Simulation summary

At the r²SCAN ΔSCF level, oxygen in an interstitial position in w-aluminium nitride (charge -2, atom: N with 4 Al at 1.82 to 1.96 Å, 2.4 Å from the defect) (remark: such values missed their lab check) shows a N 1s core-level binding energy shift from the defect-free crystal of -1.71 eV, an initial-state N 1s binding-energy shift with respect to the pristine crystal of -1.69 eV and a final-state term of the N 1s CLS (referenced to the defect-free bulk) of -0.02 eV.

According to DFT (LDA), anatase TiO2 with 2 Ga for Ti and 2 interstitial Li in 8 formula units (lowest arrangement found, stress-free) (remark: the same calculation in r2SCAN+rVV10 missed its lab check; functionals give different forms of the rutile cell; these methods wrongly put other TiO2 phases below rutile) has an energy difference ΔE relative to the rutile structure of -62.1 meV per formula unit.

At the scalar-relativistic r²SCAN level, an isolated neutral Fe–Xe atom pair (lowest-lying electronic state obtained) shows a ΔE from the lowest to the next-lowest electronic configuration found at R = 2.2 Å of 0.06 eV, a ΔE from the lowest to the next-lowest electronic configuration found at R = 2.4 Å of 0.07 eV, a ΔE from the lowest to the next-lowest electronic configuration found at R = 2.6 Å of 0.09 eV, a ΔE from the lowest to the next-lowest electronic configuration found at R = 2.8 Å of 0.11 eV, a ΔE from the lowest to the next-lowest electronic configuration found at R = 3 Å of 0.12 eV and a ΔE from the lowest to the next-lowest electronic configuration found at R = 3.25 Å of 0.12 eV.

According to HSE06 at r²SCAN's lattice, a magnesium substitutional on silicon adjacent to a boron substitutional on silicon in low quartz (silicon dioxide) (q = -1, point group C1) has a mean separation of the defect's boron atom from 3 neighbouring oxygen atoms of 1.358 angstrom.